Relaxed structures from a DFT study of Bi on Al's site in Al2O3 (R-3c)

They can include metastable forms and reference structures, such as a clean host or a free molecule. Learned potentials proposed many of the starting structures, and made any amorphous part.

A periodic cell (Al75BiO114, charge -2), relaxed in HSE06:
190
Lattice="4.7596 10.9917 -4.3321 7.1393 -9.6178 -4.3321 -11.8989 -1.374 -4.3321" pbc="T T T"
Al -0.02 -0.004 -11.09
Al -0.021 -2.734 -10.591
Al -2.382 1.349 -10.591
Al 2.371 1.365 -10.595
O -3.114 -5.395 -9.758
O -0.905 -4.172 -9.827
O -3.094 -2.877 -9.784
O 1.642 -2.857 -9.751
O 4.022 -1.255 -9.75
O -0.722 -1.241 -9.784
O -3.324 -0.005 -9.784
O 1.469 0 -9.758
O -0.694 1.302 -9.827
O -3.107 2.85 -9.751
O 6.188 0.009 -9.732
O 4.018 1.266 -9.748
O 1.651 2.832 -9.742
O -0.933 4.121 -9.747
O -3.141 5.355 -9.739
Al -4.757 -5.498 -8.904
Al 0.002 -5.484 -8.917
Al 2.38 -1.371 -8.904
Al 7.142 -1.37 -8.913
Al -4.762 2.747 -8.904
Al -0.012 2.743 -8.917
Al 4.756 2.743 -8.906
Al -2.451 6.845 -8.903
Al -2.38 -1.374 -8.747
Al -2.374 -4.132 -8.468
Al -4.771 0 -8.468
Al 0.006 0.01 -8.468
Al 9.519 0 -8.527
Al -4.762 -8.246 -8.418
Al 2.382 -4.113 -8.42
Al 4.762 -0.002 -8.418
Al -2.389 4.12 -8.42
Al 2.367 4.064 -8.424
Al -4.773 8.257 -8.418
O -1.518 -2.737 -7.777
O -3.991 -1.439 -7.776
O -1.631 0.053 -7.776
O -3.83 -9.623 -7.595
O -6.418 -8.355 -7.593
O -1.671 -8.35 -7.582
O -4.039 -6.773 -7.577
O 0.719 -6.744 -7.576
O -6.225 -5.515 -7.59
O -1.464 -5.508 -7.588
O 3.304 -5.472 -7.559
O -4.046 -4.27 -7.611
O 0.743 -4.247 -7.587
O 5.501 -4.217 -7.584
O -6.429 -2.642 -7.587
O 3.129 -2.634 -7.59
O 7.871 -2.639 -7.592
O 0.961 -1.369 -7.611
O 5.684 -1.381 -7.593
O 10.443 -1.37 -7.619
O -6.417 -0.1 -7.588
O 3.125 -0.112 -7.577
O 7.87 -0.116 -7.619
O -4.055 1.517 -7.611
O 0.742 1.485 -7.588
O 5.489 1.494 -7.595
O 10.243 1.485 -7.619
O 3.307 2.728 -7.582
O 8.058 2.746 -7.592
O -6.225 2.762 -7.577
O -1.454 2.767 -7.587
O -4.043 4.026 -7.59
O 0.721 3.995 -7.576
O 5.484 4.007 -7.578
O 3.103 5.532 -7.576
O -6.406 5.613 -7.593
O -1.674 5.597 -7.559
O -3.859 6.872 -7.584
O -6.41 8.136 -7.592
O -1.695 8.123 -7.571
O -4.032 9.734 -7.578
O 0.909 6.827 -7.517
Al -4.747 -2.75 -6.805
Al -0.005 -2.736 -6.805
Al 9.525 -2.729 -6.758
Al -2.388 1.364 -6.805
Al 7.152 1.359 -6.758
Al -7.137 -6.887 -6.735
Al -2.394 -6.872 -6.736
Al 2.366 -6.848 -6.718
Al 4.772 -2.737 -6.735
Al -7.134 1.387 -6.736
Al 2.388 1.362 -6.736
Al -4.775 5.502 -6.736
Al -0.013 5.473 -6.718
Al 4.752 5.481 -6.729
Al -2.389 9.631 -6.729
Al -0.011 -5.486 -6.267
Al 4.773 -5.497 -6.256
Al -7.125 -1.37 -6.267
Al 7.162 -1.363 -6.259
Al -0.004 2.733 -6.267
Al 4.771 2.744 -6.263
Al -9.522 2.76 -6.263
Al -2.386 6.882 -6.256
Al 7.131 6.858 -6.256
Al 2.385 -9.615 -6.22
Al -4.78 -5.481 -6.247
Al 2.377 -1.4 -6.247
Al -4.736 2.758 -6.247
Al 2.375 6.873 -6.22
Bi -2.38 -1.374 -5.519
O 6.359 0.122 -5.495
O 4.035 -9.714 -5.438
O 1.64 -8.132 -5.397
O 6.433 -8.112 -5.4
O -0.921 -6.878 -5.42
O 3.84 -6.86 -5.409
O -3.121 -5.689 -5.402
O 1.645 -5.627 -5.407
O 6.422 -5.604 -5.418
O -5.641 -4.071 -5.424
O -0.741 -3.995 -5.424
O 4.072 -4.024 -5.407
O -3.547 -3.174 -5.384
O 1.586 -2.85 -5.424
O -8.075 -2.734 -5.407
O 6.224 -2.742 -5.419
O -10.243 -1.477 -5.396
O -5.469 -1.483 -5.424
O -0.237 -1.485 -5.384
O 4.036 -1.495 -5.415
O -7.876 0.114 -5.42
O 1.727 0.142 -5.402
O -3.355 0.537 -5.384
O -10.432 1.382 -5.416
O -5.747 1.425 -5.402
O -0.929 1.355 -5.424
O 3.86 1.388 -5.41
O -7.892 2.649 -5.41
O 1.657 2.642 -5.42
O 6.404 2.646 -5.426
O -3.085 2.799 -5.424
O -5.484 4.242 -5.415
O -0.71 4.238 -5.407
O 4.033 4.221 -5.416
O -3.311 5.538 -5.407
O 1.463 5.486 -5.396
O 6.215 5.484 -5.418
O 4.037 6.729 -5.4
O -0.739 6.756 -5.409
O 6.417 8.348 -5.409
O 1.635 8.352 -5.438
O 3.848 9.606 -5.438
Al 4.761 -8.248 -4.581
Al 2.437 -4.171 -4.571
Al -9.521 0.006 -4.574
Al 4.769 -0.008 -4.585
Al 2.386 4.121 -4.574
Al -2.366 4.195 -4.571
Al 4.755 8.244 -4.581
Al -2.376 -4.249 -4.516
Al -4.871 0.06 -4.516
Al 0.108 0.067 -4.516
Al 2.375 -6.889 -4.086
Al -4.835 -2.837 -4.088
Al 0.115 -2.769 -4.088
Al 4.765 -2.755 -4.088
Al -7.183 1.413 -4.092
Al 2.436 1.392 -4.092
Al -2.419 1.484 -4.088
Al 0.018 5.501 -4.086
Al 4.759 5.499 -4.086
O 3.117 -5.404 -3.252
O 3.1 5.38 -3.263
O 0.951 -4.156 -3.239
O -1.556 -3.005 -3.195
O 3.128 -2.874 -3.227
O -4.204 -1.273 -3.195
O 0.772 -1.252 -3.185
O -6.28 0.042 -3.244
O 3.319 0.001 -3.244
O -1.38 0.155 -3.195
O -4.061 1.295 -3.185
O 0.797 1.295 -3.244
O -1.636 2.902 -3.239
O 3.123 2.874 -3.25
O 0.927 4.12 -3.246
Al -2.38 -1.374 -2.715
Al 2.405 -1.374 -2.386
Al 0.016 2.749 -2.397
Al 0 -0.006 -1.888

A periodic cell (Al75BiO114, charge -1, net moment 1 μB), relaxed in HSE06:
190
Lattice="4.7596 10.9917 -4.3321 7.1393 -9.6178 -4.3321 -11.8989 -1.374 -4.3321" pbc="T T T"
Al -0.01 0 -11.077
Al -0.014 -2.737 -10.583
Al -2.382 1.355 -10.583
Al 2.376 1.366 -10.591
O -3.112 -5.393 -9.755
O -0.909 -4.16 -9.803
O -3.094 -2.871 -9.767
O 1.646 -2.856 -9.753
O 4.031 -1.253 -9.751
O -0.726 -1.245 -9.767
O -3.318 -0.007 -9.767
O 1.467 0 -9.755
O -0.702 1.292 -9.803
O -3.109 2.853 -9.753
O 6.213 0.005 -9.75
O 4.029 1.264 -9.749
O 1.654 2.833 -9.741
O -0.932 4.119 -9.749
O -3.138 5.36 -9.743
Al -4.759 -5.502 -8.906
Al 0.003 -5.49 -8.914
Al 2.385 -1.371 -8.906
Al 7.139 -1.373 -8.905
Al -0.007 2.747 -8.914
Al 4.759 2.743 -8.902
Al -4.765 2.75 -8.906
Al -2.442 6.85 -8.906
Al -2.379 -1.374 -8.783
Al -2.372 -4.132 -8.451
Al -4.771 -0.002 -8.451
Al 0.005 0.011 -8.451
Al -4.761 -8.249 -8.419
Al 2.39 -4.117 -8.426
Al 4.765 0 -8.419
Al 9.519 0 -8.444
Al -2.389 4.128 -8.426
Al 2.372 4.074 -8.422
Al -4.772 8.256 -8.417
O -1.531 -2.72 -7.722
O -3.969 -1.436 -7.722
O -1.638 0.033 -7.721
O -3.833 -9.623 -7.592
O -6.415 -8.36 -7.592
O -1.664 -8.354 -7.578
O -4.037 -6.775 -7.579
O 0.719 -6.752 -7.574
O -6.226 -5.517 -7.594
O -1.462 -5.507 -7.58
O 3.308 -5.478 -7.564
O -4.048 -4.272 -7.61
O 0.749 -4.255 -7.589
O 5.502 -4.224 -7.584
O -6.439 -2.643 -7.589
O 3.131 -2.635 -7.594
O 7.875 -2.634 -7.589
O 0.964 -1.37 -7.61
O 5.689 -1.377 -7.592
O 10.443 -1.372 -7.601
O -6.417 -0.103 -7.58
O 3.127 -0.11 -7.579
O 7.87 -0.114 -7.601
O -4.055 1.52 -7.61
O 0.741 1.486 -7.58
O 5.491 1.491 -7.592
O 10.246 1.485 -7.601
O 3.308 2.735 -7.578
O 8.061 2.741 -7.589
O -6.228 2.762 -7.579
O -1.449 2.776 -7.589
O -4.043 4.028 -7.594
O 0.728 3.998 -7.574
O 5.485 4.008 -7.577
O -6.411 5.614 -7.592
O -1.669 5.603 -7.564
O 3.105 5.568 -7.576
O -3.852 6.876 -7.584
O -6.415 8.136 -7.589
O -1.677 8.129 -7.572
O -4.03 9.733 -7.577
O 0.909 6.832 -7.522
Al -4.785 -2.779 -6.798
Al 0.04 -2.756 -6.798
Al -2.393 1.411 -6.798
Al -7.14 -6.885 -6.739
Al -2.393 -6.876 -6.735
Al 2.368 -6.848 -6.72
Al 4.773 -2.742 -6.739
Al 9.524 -2.74 -6.745
Al -7.137 1.388 -6.735
Al 2.391 1.365 -6.735
Al 7.145 1.365 -6.745
Al -4.772 5.504 -6.739
Al -0.013 5.474 -6.72
Al 4.758 5.486 -6.73
Al -2.387 9.624 -6.73
Al -4.78 -5.494 -6.251
Al -0.01 -5.493 -6.262
Al 4.77 -5.501 -6.257
Al -7.131 -1.367 -6.262
Al 2.388 -1.393 -6.251
Al 7.157 -1.367 -6.251
Al 0.003 2.737 -6.262
Al 4.769 2.748 -6.259
Al -9.524 2.755 -6.259
Al -4.747 2.764 -6.251
Al -2.381 6.88 -6.257
Al 7.131 6.863 -6.257
Al 2.382 -9.607 -6.238
Al 2.37 6.866 -6.238
Bi -2.379 -1.374 -5.659
O 6.372 0.119 -5.471
O 4.037 -9.73 -5.43
O 1.644 -8.134 -5.398
O 6.418 -8.131 -5.417
O -0.921 -6.877 -5.412
O 3.84 -6.865 -5.408
O -3.12 -5.685 -5.403
O 1.645 -5.626 -5.408
O 6.419 -5.612 -5.418
O -5.629 -4.066 -5.435
O -0.738 -3.995 -5.418
O 4.066 -4.024 -5.41
O -3.534 -3.153 -5.397
O 1.576 -2.843 -5.435
O -8.074 -2.734 -5.408
O 6.224 -2.746 -5.42
O -10.245 -1.479 -5.398
O -5.47 -1.486 -5.418
O -0.262 -1.485 -5.397
O 4.039 -1.494 -5.417
O -7.874 0.114 -5.412
O 1.724 0.139 -5.403
O -3.343 0.514 -5.397
O -10.438 1.374 -5.417
O -5.742 1.422 -5.403
O -0.931 1.358 -5.418
O 3.859 1.389 -5.409
O -7.891 2.647 -5.409
O 1.657 2.639 -5.412
O 6.406 2.643 -5.423
O -3.085 2.786 -5.435
O -5.485 4.244 -5.417
O -0.709 4.237 -5.408
O 4.03 4.23 -5.417
O -3.307 5.533 -5.41
O 1.463 5.49 -5.398
O 6.21 5.491 -5.418
O -0.734 6.757 -5.408
O 4.029 6.751 -5.417
O 1.648 8.36 -5.43
O 6.414 8.351 -5.408
O 3.835 9.612 -5.43
Al 4.762 -8.244 -4.573
Al 2.429 -4.167 -4.574
Al -9.522 0.003 -4.57
Al 4.764 -0.006 -4.582
Al 2.384 4.123 -4.57
Al -2.365 4.186 -4.574
Al 4.759 8.242 -4.573
Al -2.38 -4.239 -4.531
Al -4.86 0.058 -4.531
Al 0.101 0.058 -4.531
Al 2.376 -6.888 -4.085
Al -4.819 -2.827 -4.089
Al 0.098 -2.76 -4.089
Al 4.76 -2.76 -4.094
Al -7.176 1.405 -4.09
Al 2.426 1.39 -4.09
Al -2.418 1.464 -4.089
Al 0.018 5.5 -4.085
Al 4.757 5.499 -4.087
O 3.111 -5.401 -3.252
O -1.619 -2.901 -3.253
O -4.081 -1.27 -3.253
O -1.438 0.047 -3.253
O 3.103 5.383 -3.26
O 0.939 -4.144 -3.24
O 3.122 -2.873 -3.232
O 0.768 -1.255 -3.19
O -6.249 0.022 -3.244
O 3.313 0.005 -3.242
O -4.057 1.292 -3.19
O 0.765 1.278 -3.244
O -1.64 2.884 -3.24
O 3.117 2.87 -3.246
O 0.926 4.119 -3.245
Al -2.379 -1.374 -2.462
Al 2.406 -1.375 -2.388
Al 0.01 2.75 -2.398
Al 0.009 -0.008 -1.906

A periodic cell (Al75BiO114), relaxed in HSE06:
190
Lattice="4.7596 10.9917 -4.3321 7.1393 -9.6178 -4.3321 -11.8989 -1.374 -4.3321" pbc="T T T"
Al -0.006 0.002 -11.061
Al -0.011 -2.745 -10.586
Al -2.38 1.372 -10.578
Al 2.342 1.384 -10.584
O -3.112 -5.38 -9.75
O -0.93 -4.121 -9.752
O -3.111 -2.861 -9.757
O 6.234 -0.012 -9.817
O -3.132 5.359 -9.759
O 1.633 -2.861 -9.736
O -0.736 -1.262 -9.748
O 3.993 -1.254 -9.69
O -3.304 -0.005 -9.75
O 1.442 0.001 -9.738
O -0.734 1.262 -9.735
O 4.017 1.268 -9.741
O -3.109 2.855 -9.744
O 1.647 2.854 -9.737
O -0.925 4.116 -9.743
Al -4.761 -5.491 -8.908
Al -0.007 -5.491 -8.907
Al -2.384 -1.378 -8.908
Al 2.352 -1.373 -8.883
Al 7.139 -1.374 -8.913
Al -4.76 2.739 -8.907
Al -0.003 2.74 -8.896
Al 4.768 2.748 -8.899
Al -2.469 6.843 -8.935
Al -4.76 -8.235 -8.418
Al -2.385 -4.119 -8.423
Al 2.375 -4.109 -8.424
Al -4.76 -0.006 -8.423
Al -0.008 -0.005 -8.418
Al 4.74 -0.014 -8.408
Al 9.517 0.024 -8.408
Al -2.382 4.115 -8.425
Al 2.392 4.104 -8.414
Al -4.781 8.242 -8.414
O -3.859 -9.604 -7.568
O -6.41 -8.352 -7.575
O -1.653 -8.353 -7.578
O -4.031 -6.759 -7.582
O 0.722 -6.749 -7.582
O -6.224 -5.513 -7.602
O -1.459 -5.492 -7.584
O 3.311 -5.459 -7.577
O -4.04 -4.238 -7.591
O 0.73 -4.236 -7.586
O 5.5 -4.219 -7.596
O -6.41 -2.626 -7.591
O -1.633 -2.634 -7.602
O 3.101 -2.634 -7.571
O 7.867 -2.631 -7.596
O -3.829 -1.379 -7.591
O 0.918 -1.375 -7.575
O 5.686 -1.376 -7.596
O 10.422 -1.371 -7.596
O -6.422 -0.097 -7.602
O -1.651 -0.112 -7.582
O 3.099 -0.11 -7.562
O 7.864 -0.115 -7.596
O -4.034 1.482 -7.584
O 0.727 1.46 -7.568
O 5.495 1.468 -7.596
O 10.254 1.492 -7.562
O -1.459 2.744 -7.578
O 3.313 2.733 -7.577
O -6.216 2.75 -7.586
O 8.067 2.753 -7.571
O 0.736 3.941 -7.566
O -4.036 3.999 -7.582
O 5.515 3.984 -7.577
O 3.232 5.548 -7.607
O -6.447 5.597 -7.577
O -1.653 5.622 -7.591
O 1.133 6.5 -7.556
O -3.951 6.793 -7.608
O -6.43 8.13 -7.577
O -2.077 8.134 -7.556
O -4.094 9.758 -7.566
Al -7.146 -6.872 -6.743
Al -2.378 -6.869 -6.74
Al 2.378 -6.813 -6.741
Al 0.005 -2.753 -6.743
Al 9.518 -2.75 -6.74
Al -4.76 -2.748 -6.72
Al 4.758 -2.746 -6.74
Al -7.138 1.381 -6.743
Al -2.381 1.375 -6.74
Al 2.381 1.368 -6.729
Al 7.142 1.374 -6.74
Al -0.008 5.392 -6.704
Al -4.808 5.466 -6.741
Al 4.81 5.468 -6.741
Al -2.466 9.676 -6.704
Al -4.767 -5.509 -6.272
Al 0.004 -5.507 -6.267
Al 4.768 -5.488 -6.254
Al -7.147 -1.361 -6.272
Al -2.365 -1.374 -6.272
Al 7.139 -1.374 -6.261
Al 0.009 2.71 -6.252
Al 4.762 2.736 -6.254
Al -4.752 2.757 -6.267
Al 7.127 6.872 -6.267
Al 2.422 -9.544 -6.249
Al 2.381 -1.374 -6.246
Al -9.521 2.749 -6.246
Al 2.422 6.796 -6.249
Al -2.465 6.87 -6.249
O -5.576 -4.048 -5.49
O -3.226 -2.805 -5.49
O -5.477 -1.391 -5.49
O -0.727 6.778 -5.485
O 1.632 8.347 -5.485
O 4.057 -9.701 -5.358
O 1.656 -8.116 -5.411
O 6.419 -8.119 -5.405
O -0.913 -6.887 -5.427
O 3.845 -6.854 -5.404
O -3.094 -5.637 -5.438
O 1.654 -5.601 -5.419
O 6.414 -5.602 -5.416
O -0.696 -4.019 -5.427
O 4.036 -4.004 -5.42
O -8.095 -2.746 -5.438
O 1.462 -2.746 -5.412
O 6.217 -2.745 -5.425
O -10.251 -1.479 -5.405
O -0.723 -1.486 -5.411
O 4.036 -1.485 -5.418
O -7.872 0.117 -5.411
O -3.09 0.139 -5.438
O 1.654 0.107 -5.403
O 6.412 0.11 -5.425
O -10.439 1.379 -5.403
O -5.691 1.407 -5.427
O -0.915 1.373 -5.405
O 3.84 1.368 -5.416
O -7.872 2.639 -5.412
O 1.658 2.622 -5.405
O 6.413 2.629 -5.42
O -3.099 2.653 -5.427
O -5.496 4.233 -5.419
O -0.727 4.218 -5.409
O 4.041 4.219 -5.404
O -3.318 5.492 -5.411
O 1.469 5.458 -5.358
O 6.221 5.49 -5.419
O 4.042 6.746 -5.411
O 6.391 8.355 -5.427
O 3.849 9.627 -5.409
Al 4.774 -8.221 -4.551
Al -2.313 -4.186 -4.603
Al 2.387 -4.118 -4.575
Al -9.525 0.006 -4.564
Al 0.008 0.002 -4.564
Al 4.765 -0.001 -4.576
Al -4.738 0.09 -4.603
Al -2.384 4.129 -4.567
Al 2.392 4.098 -4.551
Al 4.755 8.236 -4.567
Al 2.393 -6.872 -4.092
Al 0.007 -2.747 -4.093
Al 4.765 -2.745 -4.091
Al -7.144 1.379 -4.093
Al -2.371 1.393 -4.082
Al 2.388 1.369 -4.086
Al 0.022 5.485 -4.076
Al 4.751 5.485 -4.092
Bi -4.76 -2.748 -3.735
O 3.106 -5.385 -3.254
O 0.934 -4.121 -3.25
O -1.663 -2.869 -3.259
O 3.113 -2.86 -3.252
O -6.203 -0.006 -3.259
O -4.041 1.399 -3.275
O 0.732 -1.262 -3.246
O -3.816 -0.895 -3.224
O -1.402 0.04 -3.234
O 3.302 0 -3.25
O 0.751 1.274 -3.236
O -1.644 2.877 -3.245
O 3.111 2.857 -3.243
O 0.925 4.113 -3.23
O 3.11 5.377 -3.238
Al 2.379 -1.376 -2.407
Al -2.286 -1.329 -2.372
Al 0.004 2.752 -2.397
Al 0.027 0.027 -1.919

A periodic cell (Al75BiO114, charge +1, net moment 1 μB), relaxed in HSE06:
190
Lattice="4.7596 10.9917 -4.3321 7.1393 -9.6178 -4.3321 -11.8989 -1.374 -4.3321" pbc="T T T"
Al -0.001 0.003 -11.083
Al 0.003 -2.749 -10.596
Al -2.38 1.377 -10.596
Al 2.38 1.369 -10.586
O -0.92 -4.129 -9.759
O -3.104 -2.866 -9.759
O 1.651 -2.857 -9.752
O -0.725 -1.255 -9.759
O -3.309 -0.001 -9.759
O 6.226 0.002 -9.758
O -0.723 1.267 -9.759
O -3.109 2.858 -9.752
O -0.929 4.116 -9.752
O -3.112 -5.385 -9.749
O 4.037 -1.257 -9.747
O 1.461 -0.003 -9.749
O 4.033 1.261 -9.744
O 1.651 2.842 -9.74
O -3.122 5.375 -9.749
Al -2.379 -1.374 -8.959
Al -4.766 -5.503 -8.909
Al 0.004 -5.494 -8.911
Al 2.39 -1.377 -8.909
Al 7.138 -1.375 -8.908
Al 4.759 2.744 -8.898
Al -4.761 2.758 -8.909
Al -0.003 2.75 -8.911
Al -2.418 6.86 -8.905
Al -4.759 -8.246 -8.42
Al -2.383 -4.149 -8.447
Al 2.399 -4.125 -8.437
Al -4.78 0.016 -8.447
Al 0.025 0.01 -8.447
Al 4.762 0.001 -8.42
Al 9.52 0 -8.425
Al -2.386 4.14 -8.437
Al 2.376 4.083 -8.418
Al -4.765 8.252 -8.417
O -3.838 -9.619 -7.583
O -6.411 -8.36 -7.587
O -1.661 -8.354 -7.574
O -4.034 -6.765 -7.578
O 0.72 -6.757 -7.573
O -6.221 -5.505 -7.591
O -1.46 -5.496 -7.574
O 3.309 -5.491 -7.577
O -4.04 -4.251 -7.594
O 0.754 -4.261 -7.594
O 5.497 -4.231 -7.584
O -1.57 -2.663 -7.644
O -6.446 -2.644 -7.594
O 3.12 -2.636 -7.591
O 7.873 -2.632 -7.586
O -3.9 -1.43 -7.644
O 0.943 -1.374 -7.594
O 5.687 -1.373 -7.587
O 10.442 -1.372 -7.589
O -6.409 -0.109 -7.574
O 3.117 -0.111 -7.578
O 7.87 -0.113 -7.589
O -1.667 -0.029 -7.644
O -4.04 1.503 -7.594
O 0.731 1.483 -7.574
O 5.491 1.485 -7.583
O 10.247 1.485 -7.589
O 3.307 2.739 -7.574
O 8.063 2.743 -7.586
O -6.221 2.754 -7.578
O -1.445 2.783 -7.594
O -4.036 4.019 -7.591
O 0.733 4.001 -7.573
O 5.487 4.007 -7.574
O -6.413 5.611 -7.587
O -1.658 5.611 -7.577
O 3.111 5.589 -7.573
O -3.843 6.875 -7.584
O -6.415 8.134 -7.586
O -1.666 8.134 -7.575
O -4.032 9.733 -7.574
O 0.918 6.844 -7.543
Al -4.855 -2.82 -6.768
Al 0.111 -2.795 -6.768
Al 9.523 -2.748 -6.751
Al 7.139 1.371 -6.751
Al -2.393 1.493 -6.768
Al -7.143 -6.876 -6.746
Al -2.387 -6.876 -6.733
Al 2.371 -6.852 -6.725
Al 4.768 -2.748 -6.746
Al -7.14 1.384 -6.733
Al 2.39 1.37 -6.733
Al -4.762 5.503 -6.746
Al -0.01 5.479 -6.725
Al 4.763 5.486 -6.727
Al -2.389 9.62 -6.727
Al -4.769 -5.518 -6.257
Al -0.007 -5.511 -6.257
Al 4.764 -5.499 -6.256
Al -7.147 -1.36 -6.257
Al 2.405 -1.371 -6.257
Al 7.138 -1.376 -6.264
Al 0.017 2.748 -6.257
Al -9.523 2.751 -6.254
Al -4.774 2.768 -6.257
Al 4.765 2.75 -6.254
Al -2.378 6.874 -6.256
Al 7.136 6.868 -6.256
Al 2.38 -9.6 -6.234
Al 2.365 6.861 -6.234
Bi -2.379 -1.374 -6.032
O 4.036 -9.732 -5.428
O 1.645 -8.13 -5.401
O 6.409 -8.14 -5.426
O -0.926 -6.874 -5.407
O 3.837 -6.867 -5.411
O -3.115 -5.652 -5.404
O 1.645 -5.615 -5.411
O 6.413 -5.614 -5.415
O -5.562 -4.046 -5.43
O -0.73 -3.99 -5.426
O 4.047 -4.017 -5.416
O -3.453 -3.028 -5.387
O 1.526 -2.794 -5.43
O -8.064 -2.738 -5.411
O 6.22 -2.748 -5.42
O -10.242 -1.481 -5.401
O -5.47 -1.494 -5.426
O -0.41 -1.477 -5.387
O 4.04 -1.489 -5.42
O -7.87 0.118 -5.407
O 1.694 0.128 -5.404
O 6.405 0.114 -5.426
O -3.274 0.383 -5.387
O -10.442 1.374 -5.412
O -5.716 1.403 -5.404
O -0.938 1.363 -5.426
O 3.854 1.382 -5.408
O -7.882 2.646 -5.408
O 1.658 2.635 -5.407
O 6.412 2.64 -5.417
O -3.102 2.718 -5.43
O -5.489 4.243 -5.42
O -0.718 4.231 -5.411
O 4.032 4.235 -5.412
O -3.303 5.513 -5.416
O 1.46 5.489 -5.401
O 6.211 5.498 -5.415
O -0.73 6.756 -5.411
O 4.025 6.764 -5.426
O 1.652 8.36 -5.428
O 6.414 8.355 -5.411
O 3.834 9.615 -5.428
Al 4.76 -8.242 -4.576
Al 2.409 -4.15 -4.573
Al -9.521 0.003 -4.566
Al 4.76 -0.004 -4.579
Al 2.384 4.123 -4.566
Al -2.368 4.161 -4.573
Al 4.762 8.243 -4.576
Al -2.359 -4.225 -4.522
Al -4.859 0.034 -4.522
Al 0.08 0.07 -4.522
Al 2.376 -6.88 -4.085
Al -4.802 -2.797 -4.061
Al 0.065 -2.76 -4.061
Al 4.748 -2.763 -4.105
Al -7.17 1.397 -4.086
Al -2.4 1.436 -4.061
Al 2.416 1.389 -4.086
Al 0.011 5.497 -4.085
Al 4.758 5.497 -4.088
O 3.108 -5.392 -3.252
O -1.652 -2.844 -3.306
O -4.015 -1.268 -3.306
O -1.47 -0.01 -3.306
O 3.109 5.386 -3.251
O 0.929 -4.136 -3.243
O 3.11 -2.868 -3.245
O 0.755 -1.253 -3.211
O -6.233 0.008 -3.241
O 3.309 0.007 -3.241
O -4.05 1.28 -3.211
O 0.745 1.273 -3.241
O -1.641 2.873 -3.243
O 3.115 2.868 -3.242
O 0.927 4.122 -3.242
Al -2.379 -1.374 -2.405
Al 2.401 -1.375 -2.393
Al 0.008 2.755 -2.395
Al 0.016 -0.008 -1.902
